Computed values

tetragonal LaY4Pd5 (P4/mmm, No. 123); r2SCAN; per-atom electron population of the occupied Pd(4d) states 9.3; Pd 4d-band center vs. EF (occupied states) -3.39 eV
hureaulite (Mn5(HPO4)2(PO4)2·4H2O); r²SCAN+U; per-atom electron population of the occupied O(2p) states 5.1; O 2p-band center vs. VBM (occupied states) -4.44 eV
monoclinic K2Tl2S3 (C2/m, No. 12); r²SCAN+rVV10; per-atom electron population of the occupied K(3p) states 6.0; K 3p-band center vs. VBM (occupied states) -13.78 eV; per-atom electron population of the occupied Tl(6s) states 1.5; Tl 6s-band center vs. VBM (occupied states) -5.22 eV; per-atom electron population of the occupied Tl(6p) states 1.3; per-atom electron population of the occupied S(3p) states 4.8
tetragonal HfNiAl2 (P4/mmm, No. 123); r2SCAN; per-atom electron population of the occupied Hf(5d) states 3.3; Hf 5d-band center vs. EF (occupied states) -1.91 eV; per-atom electron population of the occupied Ni(3d) states 9.0; Ni 3d-band center vs. EF (occupied states) -2.24 eV; per-atom electron population of the occupied Al(3p) states 2.3; Al 3p-band center vs. EF (occupied states) -3.71 eV
orthorhombic K2AuVSe4 (Fddd, No. 70); r²SCAN+rVV10; per-atom electron population of the occupied Se(4p) states 4.7; Se 4p-band center vs. VBM (occupied states) -2.48 eV
triclinic Ag2Zn2Mo3O12 (P1, No. 1); r2SCAN; per-atom electron population of the occupied Ag(4d) states 9.8; Ag 4d-band center vs. VBM (occupied states) -1.81 eV; per-atom electron population of the occupied Zn(3d) states 9.9; Zn 3d-band center vs. VBM (occupied states) -5.01 eV; per-atom electron population of the occupied Mo(4d) states 3.4; Mo 4d-band center vs. VBM (occupied states) -5.04 eV
cubic HoRuGa3 (Pm-3m, No. 221); r2SCAN; per-atom electron population of the occupied Ga(4p) states 2.0; Ga 4p-band center vs. EF (occupied states) -3.28 eV
Nb5Rh4Ir (P4/mmm); r2SCAN; per-atom electron population of the occupied Nb(4d) states 4.1; Nb 4d-band center vs. EF (occupied states) -2.51 eV; per-atom electron population of the occupied Rh(4d) states 8.2; Rh 4d-band center vs. EF (occupied states) -2.96 eV; per-atom electron population of the occupied Ir(5d) states 7.8; Ir 5d-band center vs. EF (occupied states) -3.31 eV
C14H16N2S (P-1); r²SCAN+rVV10; per-atom electron population of the occupied S(3p) states 3.9; S 3p-band center vs. VBM (occupied states) -3.97 eV
Pt2MnAl (P4/mmm); r2SCAN; per-atom electron population of the occupied Pt(5d) states 9.1; Pt 5d-band center vs. EF (occupied states) -4.38 eV; per-atom electron population of the occupied Mn(3d) states 5.5; Mn 3d-band center vs. EF (occupied states) -3.63 eV; per-atom electron population of the occupied Al(3p) states 2.3; Al 3p-band center vs. EF (occupied states) -5.36 eV
C2H9Ag2N2S3Sb (Pc); r²SCAN+rVV10; per-atom electron population of the occupied S(3p) states 4.8; S 3p-band center vs. VBM (occupied states) -2.27 eV
monoclinic Nb4W3Mo4 (C2/m, No. 12); r2SCAN; per-atom electron population of the occupied Nb(4d) states 4.2; Nb 4d-band center vs. EF (occupied states) -2.25 eV; per-atom electron population of the occupied W(5d) states 4.9; W 5d-band center vs. EF (occupied states) -2.43 eV; per-atom electron population of the occupied Mo(4d) states 5.2; Mo 4d-band center vs. EF (occupied states) -2.42 eV